With r²SCAN+rVV10, we obtain for amorphous Hf0.83Ba0.17Ox (remark: a learned potential made the glass) a density of 8.568 g/cm³, a Young's modulus of 116 GPa, a mean coordination of the cations of 6.51, a mean bond length of 2.247 Å and a formation energy of -3.67 eV/atom.
Calculations on amorphous ZrHfTiOx (Zr:Hf:Ti = 34:33:33) with r²SCAN with HSE06's shift (remark: a learned potential made the glass) yield a calculated Tauc gap of 4.33 eV and a refractive index at 633 nm of 2.209.
Calculations on amorphous Si0.79P0.11Li0.1Ox with r²SCAN with HSE06's shift (remark: a learned potential made the glass) yield a calculated Tauc gap of 7.57 eV and a refractive index at 633 nm of 1.482.
Calculations on amorphous La0.51Ti0.27Al0.22Ox with r²SCAN with HSE06's shift (remark: a learned potential made the glass) yield a calculated Tauc gap of 4.65 eV and a refractive index at 633 nm of 2.033.
Calculations on amorphous aluminum lanthanum hafnium silicon oxynitride (Al0.49La0.29Hf0.13Si0.09O1.447N0.109) with r²SCAN+rVV10 (remark: a learned potential made the glass) yield a density of 5.125 g/cm³, a Young's modulus of 105 GPa, a mean coordination of the cations of 5.33, a mean bond length of 2.110 Å and a formation energy of -3.29 eV/atom.
Calculations on amorphous In0.91Hf0.09Ox with r²SCAN+rVV10 (remark: a learned potential made the glass) yield a density of 7.237 g/cm³, a Young's modulus of 118 GPa, a mean coordination of the cations of 5.74, a mean bond length of 2.162 Å and a formation energy of -1.99 eV/atom.
Calculations on amorphous Zr0.41La0.32Al0.27Ox with r2SCAN meta-GGA (remark: a learned potential made the glass) yield a static dielectric constant of 21.4.
Calculations on amorphous Se0.45Si0.31As0.24 with r²SCAN with HSE06's shift (remark: a learned potential made the glass; this method failed a lab check: Tauc gap, between like materials) yield a calculated Tauc gap of 1.95 eV.
With r²SCAN with HSE06's shift, we obtain for amorphous Ge0.44S0.39Te0.17 (remark: a learned potential made the glass) a refractive index at 1550 nm of 3.247.
With r²SCAN with HSE06's shift, we obtain for amorphous Ge0.38Se0.33Sb0.29 (remark: a learned potential made the glass; this method failed a lab check: Tauc gap, between like materials) a calculated Tauc gap of 0.420 eV.
With r²SCAN+rVV10, we obtain for amorphous hafnium lanthanum zirconium oxynitride (Hf0.5La0.39Zr0.11O1.475N0.22) (remark: a learned potential made the glass) a density of 7.772 g/cm³, a Young's modulus of 117 GPa, a mean coordination of the cations of 6.38, a mean bond length of 2.279 Å and a formation energy of -3.47 eV/atom.
With r²SCAN+rVV10, we obtain for amorphous Te0.48Se0.29Ge0.23 (remark: a learned potential made the glass) a density of 4.971 g/cm³, a Young's modulus of 16.8 GPa, a mean coordination of 2.51, a mean bond length of 2.564 Å and a formation energy of -0.0333 eV/atom.
With r²SCAN with HSE06's shift, we obtain for amorphous Hf0.37Zr0.36Y0.27Ox (remark: a learned potential made the glass) a calculated Tauc gap of 5.23 eV and a refractive index at 633 nm of 2.097.
With r²SCAN+rVV10, we obtain for amorphous silicon aluminum strontium oxynitride (Si0.58Al0.33Sr0.09O1.122N0.415) (remark: a learned potential made the glass) a density of 2.976 g/cm³, a Young's modulus of 120 GPa, a mean coordination of the cations of 4.35, a mean bond length of 1.867 Å and a formation energy of -2.53 eV/atom.
Calculations on amorphous Al40Ti38Hf22 oxide with r2SCAN meta-GGA (remark: a learned potential made the glass) yield a static dielectric constant of 16.8.
With r²SCAN+rVV10, we obtain for amorphous Sn60Ga35In5 oxide (remark: a learned potential made the glass) a density of 6.302 g/cm³, a Young's modulus of 130 GPa, a mean coordination of the cations of 5.51, a mean bond length of 2.025 Å and a formation energy of -1.83 eV/atom.